Computed values

| crystal | symmetry | theory | result |
|---|---|---|---|
| monoclinic Pd4Ti2ZrAs4 | Pm, #6 | DFT (r2SCAN) | ρλ along the worst axis 249 ×10⁻¹⁶ Ω m² |
| hexagonal GaNi3Nb2 | P6_3/mmc, #194 | DFT (r2SCAN) | ρλ along the worst axis 13.7 ×10⁻¹⁶ Ω m²; spin polarisation of the current 15 % |
| tetragonal PtIr2B2 | I4/mmm, #139 | DFT (r2SCAN) | ρλ along the worst axis 102 ×10⁻¹⁶ Ω m² |
| VMoB2 | Pmc21 | DFT (r2SCAN) | ρλ along the worst axis 11.5 ×10⁻¹⁶ Ω m² |
| trigonal Th2AsI2 | P-3m1, #164 | r2SCAN+rVV10 | ρλ along the worst axis 973 ×10⁻¹⁶ Ω m² |
| orthorhombic AlPdBa | Pbcm, #57 | DFT (r2SCAN) | ρλ along the worst axis 60.9 ×10⁻¹⁶ Ω m² |
| Zr4CuC2N | R-3m | DFT (r2SCAN) | ρλ along the worst axis 19.0 ×10⁻¹⁶ Ω m² |
| tetragonal RhCo2ScC | P4/mmm, #123 | DFT (r2SCAN) | ρλ along the worst axis 81.4 ×10⁻¹⁶ Ω m² |
| tetragonal Mg4Sc | I4/mmm, #139 | DFT (r2SCAN) | ρλ along the worst axis 17.8 ×10⁻¹⁶ Ω m² |
| tetragonal Zn4Pd3Ni | I4/mmm, #139 | DFT (r2SCAN) | ρλ along the worst axis 17.4 ×10⁻¹⁶ Ω m² |
| monoclinic In4Au5 | C2/m, #12 | DFT (r2SCAN) | ρλ along the worst axis 14.6 ×10⁻¹⁶ Ω m² |
| tetragonal Al9Ru5Y2 | I4/mmm, #139 | DFT (r2SCAN) | ρλ along the worst axis 51.4 ×10⁻¹⁶ Ω m² |